Relaxed structures from a DFT study of an ordered monolayer of the phosphonic acid C10H6F17O3P (R-PO(OH)2 → RPO3H* + H*, R = 1H,1H,2H,2H-perfluorodecyl, H* on a surface anion) on bare GaN(10-10)

They can include metastable forms, forms that only their symmetry keeps from distorting, and reference structures, such as a clean host or a free molecule. Many lattices were held, and may come from another functional. Learned potentials proposed many of the starting structures, and made any amorphous part.

A slab (10 C, 17 F, 16 Ga, 6 H, 16 N, 3 O and 1 P atoms), relaxed in rev-vdW-DF2 with the first 16 atoms held:
69
Lattice="5.5842 3.0316 0 -2.4687 4.5474 0 0 0 42" pbc="T T F"
N 0.464 2.475 1
N 3.256 3.991 1
Ga 1.319 0.9 1.248
Ga 4.111 2.416 1.248
Ga -1.228 2.262 1.797
Ga 1.564 3.777 1.797
N -2.155 3.97 1.881
N 0.637 5.486 1.881
N -0.935 1.723 3.729
N 1.857 3.239 3.729
Ga -0.011 0.02 3.779
Ga 2.781 1.536 3.779
Ga 0.163 3.03 4.622
Ga 2.955 4.546 4.622
N -0.769 4.747 4.649
N 2.023 6.263 4.649
Ga 1.385 0.76 6.509
Ga 4.193 2.284 6.51
N 0.45 2.473 6.491
N 3.265 4.002 6.493
Ga -1.234 2.277 7.449
Ga 1.557 3.787 7.394
N 0.626 5.504 7.414
N -2.17 3.998 7.468
N 1.861 3.222 9.221
Ga -0.008 0.019 9.329
Ga 2.788 1.522 9.251
N -0.932 1.724 9.331
Ga 0.196 3.039 10.208
Ga 2.925 4.53 10.187
N -0.747 4.73 10.171
N 2.023 6.241 10.161
H -0.778 5.056 11.158
H 1.762 6.423 11.154
O 2.924 3.979 11.945
O 0.673 2.673 11.959
P 2.096 2.824 12.643
O 0.387 6.071 12.593
H 3.033 5.205 14.136
H 0.808 4.049 14.203
C 1.738 3.466 14.294
C 2.864 4.361 14.823
H 3.81 3.806 14.926
H 1.56 2.607 14.961
F -2.006 3.976 15.899
F 1.29 5.59 16.127
C 2.499 4.915 16.184
F -0.796 2.277 16.662
C 3.563 5.917 16.74
F 2.345 3.885 17.085
F 1.327 0.94 17.954
C 3.334 6.414 18.21
F 2.114 7.026 18.261
F 0.05 3.76 18.688
C -1.162 4.381 18.754
F 3.322 5.323 19.028
F 2.124 2.433 20.022
C -1.397 4.844 20.24
F -0.151 0.898 20.32
F 0.915 5.273 20.681
C 2.15 1.303 20.786
F -1.39 3.74 21.043
F 2.982 3.899 22.112
C 1.947 1.725 22.283
F 0.713 2.291 22.429
C 2.995 2.755 22.826
F 1.773 6.782 22.803
F -0.443 5.168 23.082
F 2.673 3.045 24.109

A slab (10 C, 17 F, 16 Ga, 6 H, 16 N, 3 O and 1 P atoms), relaxed in rev-vdW-DF2 with the first 16 atoms held:
69
Lattice="0.3234 6.0632 0 -5.2608 3.0316 0 0 0 42" pbc="T T F"
N -4.797 5.507 1
N -2.005 7.022 1
Ga -3.942 3.932 1.248
Ga -1.15 5.448 1.248
Ga -1.228 2.262 1.797
Ga -3.697 6.809 1.797
N -2.155 3.97 1.881
N -4.624 8.518 1.881
N -0.935 1.723 3.729
N -3.404 6.27 3.729
Ga -0.011 0.02 3.779
Ga -2.48 4.567 3.779
N -3.561 3.231 4.649
N -0.769 4.747 4.649
Ga -5.098 6.062 4.622
Ga -2.306 7.578 4.622
Ga -3.873 3.795 6.511
Ga -1.075 5.316 6.512
N -4.794 5.516 6.489
N -2.015 7.026 6.492
Ga -1.237 2.281 7.399
N -2.173 4.001 7.439
Ga -3.704 6.818 7.44
N -4.635 8.537 7.453
N -0.936 1.73 9.222
Ga -0.018 0.03 9.298
Ga -2.472 4.547 9.293
N -3.402 6.254 9.318
Ga -2.61 1.511 10.194
Ga 0.15 3.011 10.214
N -3.559 3.206 10.179
N -0.755 4.73 10.177
H -3.646 3.512 11.166
H -0.964 4.996 11.157
O -5.037 5.313 11.93
O -1.678 7.068 11.88
P -1.179 2.12 12.679
O -1.932 3.414 12.749
H -5.131 3.706 14.033
H -1.936 5.78 14.017
C -0.758 1.298 14.232
C -1.593 6.505 14.772
H -0.462 2.078 14.953
H -2.447 7.136 15.065
F -0.116 4.847 15.632
F -2.683 3.941 15.721
C -1.136 5.721 15.985
C -2.278 4.877 16.642
F -3.331 5.718 16.884
F -0.62 6.569 16.942
F -3.464 2.352 17.72
F -0.858 3.3 17.707
C -1.902 4.14 17.974
C -3.068 3.303 18.618
F -4.113 4.142 18.87
F -1.5 5.071 18.887
F -1.634 1.742 19.716
F -3.915 6.855 19.732
C -2.677 2.585 19.962
C -3.519 7.819 20.615
F -2.279 3.532 20.862
F -4.573 8.649 20.864
F -2.094 6.264 21.749
F -4.738 5.319 21.785
C -3.137 7.115 21.962
C -4.291 6.283 22.617
F -3.083 1.994 22.877
F -0.066 4.045 22.965
F -3.805 5.694 23.735

A slab (10 C, 17 F, 16 Ga, 6 H, 16 N, 3 O and 1 P atoms), relaxed in rev-vdW-DF2 with the first 16 atoms held:
69
Lattice="5.5842 3.0316 0 -2.4687 4.5474 0 0 0 42" pbc="T T F"
N 0.464 2.475 1
N 3.256 3.991 1
Ga 1.319 0.9 1.248
Ga 4.111 2.416 1.248
Ga -1.228 2.262 1.797
Ga 1.564 3.777 1.797
N -2.155 3.97 1.881
N 0.637 5.486 1.881
N -0.935 1.723 3.729
N 1.857 3.239 3.729
Ga -0.011 0.02 3.779
Ga 2.781 1.536 3.779
Ga 0.163 3.03 4.622
Ga 2.955 4.546 4.622
N -0.769 4.747 4.649
N 2.023 6.263 4.649
Ga 1.4 0.769 6.509
Ga 4.176 2.276 6.51
N 0.472 2.486 6.493
N 3.241 3.99 6.494
Ga -1.233 2.273 7.396
N -2.166 3.989 7.414
Ga 1.554 3.792 7.451
N 0.62 5.514 7.469
Ga -0.005 0.008 9.25
N -0.927 1.711 9.226
Ga 2.779 1.536 9.329
N 1.853 3.239 9.333
Ga 0.133 3.014 10.207
Ga 2.982 4.562 10.194
N -0.771 4.724 10.167
N 2.04 6.252 10.162
H -1.035 4.917 11.157
H 2.029 6.574 11.153
O 0.154 2.446 11.971
O 3.443 4.248 11.955
O 3.11 7.547 12.546
P 4.873 4.329 12.63
H -1.463 2.892 14.197
C 4.533 4.905 14.298
H 2.584 3.942 14.48
H -0.093 1.933 14.84
C 3.548 3.972 15.014
H 3.943 2.946 15.069
C 3.296 4.454 16.428
F 2.829 5.758 16.414
F 1.028 3.769 16.611
F 2.606 2.267 17.035
F 4.473 4.457 17.147
C 2.256 3.58 17.201
C 2.14 3.877 18.734
F 1.996 5.224 18.902
F -0.224 3.702 19.046
F 0.978 1.831 19.105
F 3.301 3.473 19.328
C 0.954 3.149 19.458
C 1.035 3.24 21.028
F -0.698 1.612 21.208
F 1.309 4.529 21.386
F 2.053 2.436 21.453
F -1.246 3.742 21.529
C -0.287 2.795 21.75
C -0.147 2.596 23.296
F 0.712 1.567 23.547
F 3.551 4.159 23.547
F 0.357 3.74 23.849
F 3.206 6.295 23.941
C 4.101 5.29 24.04
F 4.386 5.096 25.35

A slab (20 C, 34 F, 40 Ga, 12 H, 40 N, 6 O and 2 P atoms), relaxed in rev-vdW-DF2 with the first 40 atoms held:
154
Lattice="-13.6372 -1.5158 0 -0.3234 -6.0632 0 0 0 42" pbc="T T F"
N -5.444 -6.62 1
N -13.497 -5.104 1
N -2.652 -5.104 1
N -10.705 -3.588 1
N -7.912 -2.072 1
Ga -12.642 -6.679 1.248
Ga -9.85 -5.163 1.248
Ga -7.057 -3.647 1.248
Ga -4.265 -2.131 1.248
Ga -1.473 -0.616 1.248
Ga -4.343 -5.317 1.797
Ga -12.396 -3.802 1.797
Ga -1.551 -3.802 1.797
Ga -9.604 -2.286 1.797
Ga -6.812 -0.77 1.797
N -10.855 -6.64 1.881
N -8.063 -5.125 1.881
N -5.271 -3.609 1.881
N -13.324 -2.093 1.881
N -2.479 -2.093 1.881
N -4.051 -5.856 3.729
N -12.104 -4.341 3.729
N -1.259 -4.341 3.729
N -9.312 -2.825 3.729
N -6.519 -1.309 3.729
Ga -11.179 -6.043 3.779
Ga -0.334 -6.043 3.779
Ga -8.387 -4.527 3.779
Ga -5.595 -3.012 3.779
Ga -2.803 -1.496 3.779
N -12.261 -7.38 4.649
Ga -5.745 -6.065 4.622
N -9.469 -5.864 4.649
Ga -2.953 -4.549 4.622
N -6.677 -4.348 4.649
Ga -11.006 -3.033 4.622
Ga -0.161 -3.033 4.622
N -3.885 -2.832 4.649
Ga -8.214 -1.517 4.622
N -1.093 -1.316 4.649
Ga -12.568 -6.813 6.503
N -5.444 -6.626 6.492
Ga -9.764 -5.298 6.511
N -13.503 -5.101 6.487
N -2.664 -5.093 6.516
Ga -6.985 -3.784 6.515
N -10.7 -3.582 6.487
Ga -4.192 -2.283 6.526
N -7.919 -2.067 6.489
Ga -1.404 -0.741 6.51
N -10.865 -6.626 7.416
Ga -4.379 -5.313 7.436
Ga -12.405 -3.775 7.388
Ga -1.558 -3.769 7.413
N -5.297 -3.598 7.439
Ga -9.603 -2.279 7.429
N -13.339 -2.057 7.445
N -2.478 -2.054 7.437
Ga -6.818 -0.76 7.425
N -8.076 -5.096 7.458
Ga -11.18 -6.043 9.24
N -12.107 -4.339 9.212
Ga -0.324 -6.051 9.297
N -4.074 -5.894 9.344
Ga -8.359 -4.524 9.323
N -1.239 -4.349 9.315
Ga -5.569 -3.03 9.335
N -9.305 -2.826 9.307
Ga -2.832 -1.535 9.325
N -6.523 -1.33 9.251
Ga -3.038 -4.429 9.977
N -9.489 -5.86 10.132
Ga -13.77 -4.527 10.177
N -6.655 -4.391 10.212
Ga -11.015 -3.047 10.174
N -3.88 -2.839 10.152
Ga -8.213 -1.485 10.181
N -11.917 -1.328 10.155
N -1.088 -1.325 10.174
Ga -5.783 -6.13 10.289
H -12.266 -7.067 11.144
H -9.695 -5.669 11.131
H -6.684 -4.048 11.209
H -1.237 -1.082 11.165
O -13.3 -4.819 11.935
O -10.989 -3.652 11.921
O -7.891 -1.608 11.985
O -5.473 -0.731 12.021
O -11.222 -6.098 12.648
P -11.882 -4.748 12.628
O -6.029 -3.182 12.704
P -6.48 -1.753 12.695
F -1.596 -5.562 12.796
H -12.577 -2.086 13.264
F -1.359 -1.962 13.631
F -3.68 -4.63 13.742
H -7.042 -6.011 14.213
C -1.619 -5.734 14.176
C -12.812 -2.609 14.205
H -8.942 -1.284 14.176
C -12.185 -4.016 14.25
C -6.779 -1.042 14.339
C -0.672 -1.077 14.444
C -3.101 -5.462 14.65
F -0.806 -4.776 14.712
H -11.198 -3.961 14.737
F -3.463 -0.582 14.656
H -12.79 -4.712 14.843
C -8.144 -1.442 14.922
H -12.379 -1.987 15
H -5.954 -1.352 14.998
H -8.158 -2.502 15.226
F -11.114 -6.532 15.732
F -5.532 -4.336 15.71
F -0.944 -1.446 15.745
F -8.745 -5.307 15.784
F -2.8 -3.492 15.953
C -8.799 -6.652 16.129
C -3.213 -4.787 16.066
C -10.22 -6.895 16.713
C -4.665 -4.792 16.662
F -2.39 -5.444 16.935
F -10.064 -2.171 16.943
F -4.992 -6.075 16.983
F -7.895 -6.85 17.157
F -12.137 -4.564 17.174
F -4.714 -2.588 17.57
F -12.878 -6.602 17.706
F -7.196 -3.816 17.831
C -4.82 -3.896 17.944
C -10.571 -6.115 18.053
C -12.046 -5.585 18.083
F -9.739 -5.047 18.199
F -1.036 -3.184 18.419
C -6.176 -4.072 18.701
F -3.806 -4.196 18.812
F -13.424 -2.903 18.807
F -10.386 -6.956 19.113
F -6.278 -5.351 19.156
C -0.182 -2.595 19.307
C -12.544 -5.024 19.464
F -2.857 -1.382 19.483
F -6.35 -1.843 19.599
C -6.373 -3.144 19.944
F -11.551 -4.283 20.033
F -12.84 -6.072 20.286
F -1.76 -6.046 20.406
F -7.577 -3.424 20.493
C -2.03 -1.184 20.536
C -0.966 -2.33 20.634
F -5.412 -3.37 20.87
F -1.624 -3.462 21.004
F -13.716 -3.503 21.616
F -2.767 -1.182 21.67

A slab (20 C, 34 F, 40 Ga, 12 H, 40 N, 6 O and 2 P atoms), relaxed in rev-vdW-DF2 with the first 40 atoms held:
154
Lattice="-2.1454 10.6106 0 -8.053 1.5158 0 0 0 42" pbc="T T F"
N -2.328 0.959 1
N -7.589 3.991 1
N -4.797 5.507 1
N -2.005 7.022 1
N -7.266 10.054 1
Ga -6.734 2.416 1.248
Ga -3.942 3.932 1.248
Ga -1.15 5.448 1.248
Ga -6.411 8.479 1.248
Ga -3.619 9.995 1.248
Ga -1.228 2.262 1.797
Ga -6.489 5.293 1.797
Ga -3.697 6.809 1.797
Ga -8.957 9.841 1.797
Ga -6.165 11.357 1.797
N -4.948 2.455 1.881
N -2.155 3.97 1.881
N -7.416 7.002 1.881
N -4.624 8.518 1.881
N -9.885 11.549 1.881
N -0.935 1.723 3.729
N -6.196 4.754 3.729
N -3.404 6.27 3.729
N -8.665 9.302 3.729
N -5.873 10.818 3.729
Ga -0.011 0.02 3.779
Ga -5.272 3.052 3.779
Ga -2.48 4.567 3.779
Ga -7.74 7.599 3.779
Ga -4.948 9.115 3.779
Ga -2.63 1.514 4.622
N -6.354 1.715 4.649
N -3.561 3.231 4.649
Ga -7.89 4.546 4.622
Ga -5.098 6.062 4.622
N -8.822 6.263 4.649
Ga -2.306 7.578 4.622
N -6.03 7.778 4.649
N -3.238 9.294 4.649
Ga -7.567 10.609 4.622
N -2.328 0.964 6.487
Ga -6.65 2.288 6.514
Ga -3.878 3.801 6.514
N -7.577 4.001 6.496
Ga -1.074 5.308 6.51
N -4.813 5.509 6.493
N -2.014 7.02 6.486
Ga -6.334 8.332 6.524
Ga -3.546 9.856 6.506
N -7.262 10.063 6.51
Ga -4.011 0.774 7.418
Ga -1.229 2.282 7.4
N -2.173 3.987 7.421
Ga -3.723 6.829 7.416
N -7.445 7.023 7.441
N -4.631 8.559 7.431
Ga -8.975 9.836 7.398
N -9.883 11.564 7.42
N -4.962 2.484 7.481
Ga -6.495 5.317 7.461
N -0.92 1.706 9.228
N -3.421 6.256 9.238
Ga -2.162 10.612 9.25
Ga -5.261 3.083 9.346
Ga -2.479 4.572 9.259
N -6.187 4.767 9.347
Ga -7.675 7.572 9.344
Ga -4.972 9.05 9.331
N -8.681 9.265 9.298
N -5.83 10.825 9.32
Ga -7.578 10.62 9.979
N -3.223 9.281 10.134
Ga -2.578 1.544 10.22
N -6.335 1.672 10.188
N -3.534 3.216 10.177
Ga -7.911 4.543 10.189
N -8.823 6.239 10.151
Ga -2.354 7.559 10.177
N -6.045 7.809 10.21
Ga -5.122 6.172 10.264
H -1.017 4.909 11.149
H -3.251 9.575 11.133
H -6.628 1.837 11.176
H -3.561 3.556 11.16
O -7.843 3.882 11.914
O -2.349 7.052 11.949
O -2.138 1.252 12.006
O -4.539 5.67 11.973
O -2.325 4.558 12.538
O -2.166 10.518 12.504
P -0.68 1.264 12.613
P -3.11 5.84 12.625
F -8.404 8.018 14.11
H -6.648 3.356 14.173
H -2.25 8.263 14.192
C -0.773 1.86 14.314
H -1.049 2.927 14.264
C -3.425 6.419 14.314
H -4.416 6.9 14.293
H -1.553 1.32 14.87
C -7.43 3.15 14.92
C -2.42 7.428 14.892
H -3.513 5.532 14.959
H -7.312 2.101 15.231
C -9.124 8.341 15.243
F -8.024 10.45 15.373
F -6.167 8.258 15.571
F -4.835 3.51 15.749
F -7.017 5.363 15.69
H -2.843 7.842 15.82
F -1.228 5.659 15.969
C -7.119 4.046 16.097
C -8.256 9.309 16.109
F -5.275 10.54 16.307
C -6.875 8.779 16.618
C -5.765 3.638 16.758
F -8.107 3.996 17.058
F -4.762 5.743 17.176
F -8.997 9.647 17.213
F -5.939 2.409 17.335
C -5.978 9.894 17.293
F -7.105 7.79 17.527
F -3.072 3.495 17.698
C -5.172 4.612 17.826
F -4.37 8.213 17.814
F -2.855 10.286 17.771
F -6.765 10.799 17.931
C -4.963 9.326 18.339
C -3.937 4.033 18.608
F -2.513 5.955 18.62
F -6.148 4.943 18.719
C -3.821 10.328 18.739
F -2.177 0.981 18.8
F -4.371 3.048 19.45
C -3.156 5.096 19.463
F -5.658 8.98 19.461
F -8.882 11.448 19.618
F -1.401 3.496 19.752
F -7.64 2.802 20.035
F -8.273 7.395 19.987
C -3.173 9.981 20.124
F -4.056 5.799 20.212
F -3.059 8.625 20.236
C -7.658 1.489 20.356
C -2.089 4.46 20.428
C -9.097 6.995 20.995
F -3.991 10.444 21.111
F -2.741 3.881 21.481
F -1.701 6.567 21.496
F -9.479 11.965 21.663
F -7.589 5.282 21.753
C -8.186 6.432 22.136
F -7.229 7.348 22.41
F -8.896 6.206 23.263

A slab (20 C, 34 F, 40 Ga, 12 H, 40 N, 6 O and 2 P atoms), relaxed in rev-vdW-DF2 with the first 40 atoms held:
154
Lattice="-13.6372 -1.5158 0 -0.3234 -6.0632 0 0 0 42" pbc="T T F"
N -5.444 -6.62 1
N -13.497 -5.104 1
N -2.652 -5.104 1
N -10.705 -3.588 1
N -7.912 -2.072 1
Ga -12.642 -6.679 1.248
Ga -9.85 -5.163 1.248
Ga -7.057 -3.647 1.248
Ga -4.265 -2.131 1.248
Ga -1.473 -0.616 1.248
Ga -4.343 -5.317 1.797
Ga -12.396 -3.802 1.797
Ga -1.551 -3.802 1.797
Ga -9.604 -2.286 1.797
Ga -6.812 -0.77 1.797
N -10.855 -6.64 1.881
N -8.063 -5.125 1.881
N -5.271 -3.609 1.881
N -13.324 -2.093 1.881
N -2.479 -2.093 1.881
N -4.051 -5.856 3.729
N -12.104 -4.341 3.729
N -1.259 -4.341 3.729
N -9.312 -2.825 3.729
N -6.519 -1.309 3.729
Ga -11.179 -6.043 3.779
Ga -0.334 -6.043 3.779
Ga -8.387 -4.527 3.779
Ga -5.595 -3.012 3.779
Ga -2.803 -1.496 3.779
N -12.261 -7.38 4.649
Ga -5.745 -6.065 4.622
N -9.469 -5.864 4.649
Ga -2.953 -4.549 4.622
N -6.677 -4.348 4.649
Ga -11.006 -3.033 4.622
Ga -0.161 -3.033 4.622
N -3.885 -2.832 4.649
Ga -8.214 -1.517 4.622
N -1.093 -1.316 4.649
Ga -12.569 -6.806 6.506
N -5.448 -6.627 6.49
Ga -9.776 -5.293 6.509
N -13.499 -5.089 6.488
N -2.654 -5.098 6.515
Ga -6.99 -3.786 6.511
N -10.699 -3.578 6.487
Ga -4.187 -2.279 6.512
N -7.916 -2.071 6.491
Ga -1.394 -0.756 6.528
Ga -7.149 -6.818 7.41
N -10.862 -6.619 7.421
Ga -4.359 -5.327 7.414
Ga -12.409 -3.76 7.406
Ga -1.543 -3.771 7.426
N -5.28 -3.605 7.437
Ga -9.611 -2.271 7.428
N -13.332 -2.041 7.433
N -8.078 -5.097 7.454
N -2.51 -2.073 7.451
N -12.099 -4.332 9.22
N -6.511 -1.328 9.241
Ga -11.194 -6.034 9.253
N -4.073 -5.901 9.329
Ga -8.393 -4.529 9.312
N -1.218 -4.324 9.327
Ga -5.599 -3.034 9.271
N -9.301 -2.824 9.305
Ga -0.028 -0.019 9.338
Ga -2.723 -1.512 9.356
Ga -2.953 -4.538 10.001
N -12.237 -7.387 10.148
N -9.476 -5.88 10.149
Ga -5.788 -6.092 10.229
Ga -13.79 -4.422 10.231
N -6.668 -4.373 10.172
Ga -11.024 -3.034 10.174
N -3.874 -2.882 10.196
Ga -8.209 -1.498 10.186
N -1.092 -1.285 10.206
H -12.31 -7.066 11.131
H -9.708 -5.689 11.147
H -6.693 -4.047 11.163
H -4.128 -2.696 11.189
O -13.172 -4.967 11.905
O -10.945 -3.634 11.918
O -7.76 -1.744 11.965
O -5.437 -0.609 11.992
O -5.667 -3.09 12.53
P -11.783 -4.779 12.622
P -6.335 -1.745 12.64
O -11.016 -6.072 12.673
F -1.554 -5.535 12.879
H -12.611 -2.178 13.187
F -1.339 -2.01 13.66
F -3.659 -4.686 13.825
H -8.82 -1.341 14.12
C -1.581 -5.775 14.233
C -12.146 -4.056 14.237
C -12.788 -2.656 14.164
H -6.867 -6.127 14.283
C -6.649 -1.16 14.33
C -0.636 -1.128 14.454
C -3.06 -5.521 14.722
F -3.419 -0.645 14.722
H -12.768 -4.761 14.802
F -0.766 -4.846 14.832
H -11.179 -3.993 14.76
H -12.325 -1.996 14.909
C -8.039 -1.533 14.876
H -5.846 -1.544 14.977
H -8.09 -2.595 15.168
F -11.009 -6.619 15.699
F -8.627 -5.399 15.739
F -5.491 -4.375 15.769
F -0.867 -1.503 15.766
F -2.752 -3.562 16.038
C -8.691 -6.743 16.086
C -3.177 -4.854 16.14
C -10.112 -6.983 16.673
C -4.633 -4.847 16.727
F -9.954 -2.259 16.907
F -4.976 -6.128 17.036
F -2.37 -5.525 17.013
F -7.463 -0.88 17.113
F -12.079 -4.71 17.152
F -12.747 -6.756 17.742
F -4.637 -2.65 17.652
F -7.162 -3.77 17.835
C -10.448 -6.201 18.014
C -4.795 -3.957 18.012
C -11.934 -5.71 18.076
F -9.64 -5.109 18.127
F -0.929 -3.355 18.476
C -6.179 -4.089 18.728
F -13.331 -3.044 18.768
F -3.817 -4.298 18.905
F -10.214 -7.026 19.077
F -6.353 -5.371 19.152
C -13.693 -4.241 19.317
C -12.404 -5.133 19.461
F -2.703 -1.502 19.502
F -6.258 -1.871 19.671
F -11.407 -4.37 19.993
C -6.369 -3.176 19.984
F -12.667 -6.169 20.308
F -1.607 -6.144 20.393
F -7.609 -3.397 20.481
C -1.871 -1.283 20.548
C -0.802 -2.423 20.658
F -5.46 -3.478 20.939
F -1.442 -3.546 21.084
F -13.527 -3.562 21.604
F -2.603 -1.263 21.685

A slab (20 C, 34 F, 40 Ga, 12 H, 40 N, 6 O and 2 P atoms), relaxed in rev-vdW-DF2 with the first 40 atoms held:
154
Lattice="-2.1454 10.6106 0 -8.053 1.5158 0 0 0 42" pbc="T T F"
N -2.328 0.959 1
N -7.589 3.991 1
N -4.797 5.507 1
N -2.005 7.022 1
N -7.266 10.054 1
Ga -6.734 2.416 1.248
Ga -3.942 3.932 1.248
Ga -1.15 5.448 1.248
Ga -6.411 8.479 1.248
Ga -3.619 9.995 1.248
Ga -1.228 2.262 1.797
Ga -6.489 5.293 1.797
Ga -3.697 6.809 1.797
Ga -8.957 9.841 1.797
Ga -6.165 11.357 1.797
N -4.948 2.455 1.881
N -2.155 3.97 1.881
N -7.416 7.002 1.881
N -4.624 8.518 1.881
N -9.885 11.549 1.881
N -0.935 1.723 3.729
N -6.196 4.754 3.729
N -3.404 6.27 3.729
N -8.665 9.302 3.729
N -5.873 10.818 3.729
Ga -0.011 0.02 3.779
Ga -5.272 3.052 3.779
Ga -2.48 4.567 3.779
Ga -7.74 7.599 3.779
Ga -4.948 9.115 3.779
Ga -2.63 1.514 4.622
N -6.354 1.715 4.649
N -3.561 3.231 4.649
Ga -7.89 4.546 4.622
Ga -5.098 6.062 4.622
N -8.822 6.263 4.649
Ga -2.306 7.578 4.622
N -6.03 7.778 4.649
N -3.238 9.294 4.649
Ga -7.567 10.609 4.622
N -2.318 0.968 6.494
Ga -6.665 2.282 6.51
Ga -3.86 3.792 6.513
N -7.607 3.992 6.491
Ga -1.081 5.309 6.514
N -4.796 5.506 6.485
N -2.008 7.03 6.508
Ga -6.338 8.345 6.51
Ga -3.541 9.854 6.525
N -7.269 10.058 6.488
Ga -4.019 0.762 7.407
N -4.957 2.476 7.421
Ga -6.505 5.303 7.395
Ga -3.723 6.826 7.407
N -7.435 7.025 7.437
N -4.651 8.535 7.44
Ga -8.959 9.877 7.411
Ga -1.233 2.265 7.46
N -2.164 3.993 7.467
N -9.891 11.589 7.454
N -6.198 4.746 9.216
N -5.871 10.822 9.233
N -0.943 1.725 9.349
Ga -5.272 3.041 9.262
Ga -2.466 4.542 9.323
N -3.401 6.239 9.302
Ga -7.724 7.571 9.287
Ga -4.922 9.136 9.329
N -8.64 9.28 9.306
Ga -2.184 10.61 9.356
Ga -2.382 7.714 9.947
Ga -2.649 1.481 10.247
N -6.344 1.705 10.161
N -3.563 3.209 10.173
Ga -7.851 4.529 10.228
Ga -5.122 6.05 10.174
N -8.803 6.241 10.204
N -6.018 7.764 10.164
N -3.246 9.291 10.182
Ga -7.547 10.622 10.192
H -3.812 3.464 11.146
H -6.389 2.004 11.157
H -8.839 6.517 11.203
H -6.215 7.992 11.157
O -4.997 5.327 11.878
O -7.021 10.164 11.922
O -2.685 0.884 12.009
O -7.263 4.117 11.95
O -4.892 2.003 12.682
P -6.374 5.215 12.69
O -7.078 6.544 12.746
P -6.254 11.334 12.695
H -4.373 9.321 13.522
H -3.868 3.893 13.712
H -5.912 8.521 13.928
H -6.223 3.457 14.309
C -5.87 4.499 14.28
H -3.969 5.577 14.295
C -5.201 9.302 14.252
C -5.903 10.665 14.325
C -4.343 4.557 14.448
H -3.147 0.813 14.838
H -6.859 10.592 14.868
F -2.329 8.847 15.022
H -6.381 5.077 15.066
F -1.686 3.431 15.231
F -4.528 7.453 15.563
C -4.639 8.833 15.583
F -2.041 5.579 15.681
F -3.228 10.752 15.724
C -3.901 4.098 15.817
C -3.219 9.394 15.918
F -4.185 2.755 15.996
C -2.365 4.301 16.054
F -5.482 9.15 16.628
F -4.57 4.779 16.812
F -6.716 1.397 16.883
F -7.792 6.515 16.891
F -8.537 9.814 17.027
F -7.917 4.346 17.332
C -2.706 9.116 17.372
C -1.879 4.088 17.525
C -9.216 10.875 17.56
C -8.365 5.579 17.707
F -2.982 7.824 17.705
F -2.369 2.899 17.982
F -3.383 9.945 18.221
F -4.447 1.017 18.325
F -2.395 5.097 18.285
F -5.702 6.573 18.693
C -8.792 11.036 19.062
F -6.028 4.42 19.159
C -7.922 5.884 19.186
F -6.87 9.624 19.235
C -7.241 10.934 19.305
F -7.074 1.646 19.501
C -6.394 5.693 19.478
F -8.235 7.183 19.457
F -9.409 10.06 19.791
F -8.63 5.066 20.024
F -2.309 0.946 20.187
C -4.652 0.9 20.694
F -4.738 2.26 20.657
F -3.8 4.958 20.728
F -3.938 7.152 20.654
C -5.987 5.93 20.976
C -5.337 11.159 21.128
C -4.444 6.037 21.22
F -5.191 9.835 21.343
F -6.545 7.084 21.446
F -6.45 4.884 21.721
F -7.639 11.036 21.662
F -2.921 1.204 22.281
F -4.227 6.096 22.556

A slab (10 C, 17 F, 24 Ga, 6 H, 24 N, 3 O and 1 P atoms), relaxed in rev-vdW-DF2 with the first 24 atoms held:
85
Lattice="8.3763 4.5474 0 -2.4687 4.5474 0 0 0 42" pbc="T T F"
N 0.464 2.475 1
N 3.256 3.991 1
N 6.048 5.507 1
Ga 1.319 0.9 1.248
Ga 4.111 2.416 1.248
Ga 6.903 3.932 1.248
Ga -1.228 2.262 1.797
Ga 1.564 3.777 1.797
Ga 4.356 5.293 1.797
N -2.155 3.97 1.881
N 0.637 5.486 1.881
N 3.429 7.002 1.881
N -0.935 1.723 3.729
N 1.857 3.239 3.729
N 4.649 4.754 3.729
Ga -0.011 0.02 3.779
Ga 2.781 1.536 3.779
Ga 5.573 3.052 3.779
Ga 0.163 3.03 4.622
Ga 2.955 4.546 4.622
N -0.769 4.747 4.649
Ga 5.747 6.062 4.622
N 2.023 6.263 4.649
N 4.815 7.778 4.649
Ga 1.385 0.758 6.509
Ga 4.193 2.283 6.509
N 0.455 2.473 6.485
N 3.26 3.996 6.486
N 6.047 5.512 6.511
Ga 4.513 8.337 6.532
Ga -1.228 2.287 7.427
Ga 1.554 3.79 7.39
Ga 4.336 5.308 7.421
N 0.626 5.504 7.409
N -2.161 4.003 7.459
N 3.405 7.025 7.457
Ga 2.788 1.521 9.243
N 1.86 3.22 9.214
N -0.912 1.717 9.326
N 4.643 4.733 9.316
Ga 3.147 7.595 9.36
Ga 5.878 9.077 9.363
Ga 5.678 6.185 9.998
Ga 0.198 3.052 10.201
Ga 2.916 4.531 10.175
N -0.746 4.735 10.161
N 2.02 6.239 10.153
N 4.813 7.781 10.227
H 1.777 6.426 11.148
H -0.773 5.05 11.152
O 2.941 3.946 11.924
O 0.662 2.704 11.964
P 2.098 2.811 12.62
O 0.349 6.037 12.59
F 4.804 4.633 13.947
H 1.205 4.368 14.171
C 1.771 3.429 14.282
F 3.07 5.902 14.514
H 1.101 2.685 14.742
C 3.848 4.838 14.924
H 3.674 2.724 15.118
C 3.004 3.594 15.183
F 5.134 7.432 15.302
F 6.767 5.932 15.414
C 5.666 6.429 16.056
H 2.658 3.654 16.226
C 4.608 5.282 16.213
F -1.175 4.321 16.336
F 5.239 4.179 16.723
F 0.101 2.641 17.036
F 3.673 5.701 17.13
C -0.984 3.416 17.341
C 6.129 7.034 17.436
F 0.636 5.901 17.612
F 5.108 7.765 17.966
F 6.422 6.004 18.284
F 1.714 4.139 18.436
C 0.677 5.002 18.642
C -0.669 4.204 18.667
F 0.795 0.548 18.9
F -0.616 3.314 19.703
F 2.15 6.493 19.742
C 1.012 5.794 19.951
F 2.497 2.111 20.278
F 1.208 4.943 20.982
